CaIrGe3 (I4mm), (001) surface, ending in half a plane of Ge over Ca; r²SCAN; work function Φ 3.8 eV
strontium silver antimonide (Sr3Ag4Sb4) (Immm), (001) facet, outermost layer half a plane of SrSb2, subsurface Sr; r²SCAN+rVV10; work function Φ 4.5 eV
NSY2 (R-3m), (10-11) facet, outermost layer Y, subsurface N; r²SCAN; work function Φ 3.2 eV
lanthanum indium oxide (La3InO3) (C2/m), (010) facet, outermost layer La3InO3, subsurface La3InO3; r²SCAN; work function Φ 2.1 eV
Sc3Se4 (C2/m), (201) surface, ending in Se over Sc; r²SCAN; work function Φ 4.1 eV
palladium germanide (Pd21Ge8) (I41/a), (100) facet, outermost layer 0.5 Pd (out of PdGe), subsurface Ge; r²SCAN; work function Φ 4.6 eV
Ca-Cu-Ga compound Ca2Cu2Ga (Immm), (101) facet, outermost layer 2 Cu, subsurface Ca; r²SCAN; work function Φ 3.8 eV
CClGd2 (R-3m), (10-14) facet, outermost layer Gd, subsurface CCl; r²SCAN; work function Φ 2.8 eV
Nb-W compound NbW5 (Cmmm), (010) facet, outermost layer half a plane of NbW, subsurface 2 W; r²SCAN; work function Φ 3.5 eV
titanium ruthenium phosphide (TiRuP) (P-62m), (10-10) facet, outermost layer Ru, subsurface P; r²SCAN; work function Φ 4.1 eV
Sc-Mg compound Sc3Mg2 (P4/mmm), (101) facet, outermost layer ScMg, subsurface ScMg and 2 Sc; r²SCAN; work function Φ 3.3 eV
Ta-Fe-Co-Ga compound TaFeCoGa (F-43m), (100) facet, outermost layer FeCo, subsurface TaGa; r²SCAN; work function Φ 4.0 eV
skutterudite iridium triphosphide (Im-3), (110) facet, outermost layer 2 P, subsurface Ir2P2; r²SCAN; work function Φ 5.2 eV
La-Rh-Ir compound La2Rh3Ir (R-3m), (01-12) facet, outermost layer half a plane of Rh, subsurface La; r²SCAN; work function Φ 3.3 eV
rhodium palladium phosphide (RhPdP) (Pnma), (100) facet, outermost layer Pd, subsurface Rh; r²SCAN; work function Φ 4.8 eV
Sc-Co compound Sc2Co (I4/mcm), (101) facet, outermost layer half a plane of Co, subsurface Sc; r²SCAN; work function Φ 2.8 eV
C15 Fe2Zr, (111) facet, outermost layer Zr, subsurface Fe; r²SCAN; work function Φ 3.7 eV
cubic perovskite lanthanum titanium trioxide, (211) facet, outermost layer half a plane of O, subsurface LaTiO; r²SCAN; work function Φ 3.0 eV
Y2FeCoGe2C (Cm), (100) surface, ending in half a plane of Y over C, Y, Ge and Fe; r²SCAN; work function Φ 3.0 eV
HfMn2 (P63/mmc), (10-11) surface, ending in half a plane of Mn over 2 Mn; r²SCAN; work function Φ 4.0 eV
As4S3SiY8 (R-3m), (0001) facet, outermost layer half a plane of Y, subsurface 4 As; r²SCAN; work function Φ 2.1 eV
Hg3SeTe2 (Imm2), (011) facet, outermost layer Hg, subsurface Te; r²SCAN+rVV10; work function Φ 3.6 eV
OSi14Sr13 (C2/m), (100) facet, outermost layer 2 Sr, subsurface Sr; r²SCAN; work function Φ 1.8 eV
Ba-Ag-Zn compound BaAgZn (P-6m2), (0001) facet, outermost layer AgZn, subsurface Ba; r²SCAN; work function Φ 3.8 eV
chromium tin nitride (Cr3SnN) (P-4m2), (100) facet, outermost layer CrSn, subsurface Cr2N; r²SCAN; work function Φ 4.5 eV
SrAuAl2 (Cmcm), (010) surface, ending in Sr over 2 Al; r²SCAN; work function Φ 2.3 eV
layered perovskite Sr2RuO4 (I4/mmm), (103) surface, ending in half a plane of O over Sr; r²SCAN; work function Φ 4.6 eV
magnesium platinum germanide (MgPt7Ge2) (I4/mmm), (101) facet, outermost layer half a plane of Mg, subsurface Pt; r²SCAN; work function Φ 4.6 eV
calcium yttrium titanium oxide (Ca3YTi4O12) (Pm), (001) facet, outermost layer 2 O, subsurface Ca; r²SCAN; work function Φ 3.4 eV
calcium nickel boride (Ca3Ni7B2) (R-3m), (10-11) facet, outermost layer Ni, subsurface Ca and B; r²SCAN; work function Φ 3.2 eV
barium manganese tungsten oxide (Ba3Mn2WO9) (P-3m1), (10-10) facet, outermost layer half a plane of O, subsurface BaMnO, 2 O and BaWO; r²SCAN; work function Φ 4.0 eV
hexagonal molybdenum phosphide, (10-10) facet, outermost layer P, subsurface Mo; r²SCAN; work function Φ 5.4 eV